Computed values

Q: What does TPSS give for TiW6 (Fmmm)?
A: The density of states within about 0.4 eV of the Fermi level is 0.608 states/eV per atom.

Q: What does LAK give for ZrAl3-type MgPd3 (remark: doubtful)?
A: The density of states within about 0.4 eV of the Fermi level is 0.640 states/eV per atom.

Task: estimate the DFT-PBEsol result for PtCu2Al6 (#164).
Answer: density of states within about 0.4 eV of the Fermi level 0.303 states/eV per atom

Q: What does DFT-PBE give for C15 ZrV2 (Fd-3m) (remark: doubtful)?
A: The density of states within about 0.4 eV of the Fermi level is 1.829 states/eV per atom.

Q: What does rev-vdW-DF2 give for a Cl dopant on a Se site (Cl_Se) in tantalum(IV) selenide (#194) (1 in every 16 substituted)?
A: The density of states within about 0.4 eV of the Fermi level is 0.571 states/eV per atom.

Q: What does DFT-r2SCAN give for a sheet of WMoTe4?
A: The density of states within about 0.4 eV of the Fermi level is 0.197 states/eV per atom.

Task: estimate the rSCAN result for a neutral Si vacancy (next to 1 Mo, 1 Nb, 5 Si and 3 W) in NbWMoSi6 (Fmm2) (27-atom cell).
Answer: density of states within about 0.4 eV of the Fermi level 0.359 states/eV per atom

Task: estimate the DFT-r2SCAN result for a neutral Cr-on-Si antisite defect (Cr_Si) in chromium disilicide (#139) (supercell size: 27 atoms).
Answer: density of states within about 0.4 eV of the Fermi level 0.247 states/eV per atom, spin polarisation near the Fermi level 58.30 %, net spin moment of the cell 2.025 μB and largest spin moment on one atom 2.601 μB

Q: What does DFT-r2SCAN give for an As dopant on a Si site (As_Si) (next to 1 Co and 3 Ni) in Co2NiSi6 (#164) (1 in every 24 substituted)?
A: The density of states within about 0.4 eV of the Fermi level is 0.214 states/eV per atom.

Task: estimate the DFT-PBE result for a Ge dopant on a Ga site (Ge_Ga) (site 2 of 3) in Ga3Al3N5P (#156) (1 in every 9 substituted).
Answer: density of states within about 0.4 eV of the Fermi level 0.118 states/eV per atom

Q: What does DFT-PBEsol give for a vanadium dopant on a Ta site in ordered Ta0.5Nb0.5N (#187) (1 in every 9 substituted)?
A: The density of states within about 0.4 eV of the Fermi level is 0.207 states/eV per atom.

Task: estimate the DFT-PBEsol result for a neutral Sr-on-Zn antisite defect (Sr_Zn) in SrZn2Sb2 (#164) (supercell size: 30 atoms).
Answer: density of states within about 0.4 eV of the Fermi level 0.063 states/eV per atom

Q: What does DFT-PBE give for HfTi2N3 (#139)?
A: The density of states within about 0.4 eV of the Fermi level is 0.397 states/eV per atom.

Task: estimate the DFT (LDA) result for TiCoSi (#62).
Answer: density of states within about 0.4 eV of the Fermi level 0.744 states/eV per atom

Q: What does TPSS give for a Mn dopant on a Ti site (Mn_Ti) in TiTaTe4 (#164) (1 in every 4 substituted)?
A: The density of states within about 0.4 eV of the Fermi level is 0.571 states/eV per atom, the spin polarisation near the Fermi level is 0.48 %, the net spin moment of the cell is 2.52 μB and the largest spin moment on one atom is 2.998 μB.

Task: estimate the DFT-PBE result for SnSi2Ge3 (#156).
Answer: density of states within about 0.4 eV of the Fermi level 0.067 states/eV per atom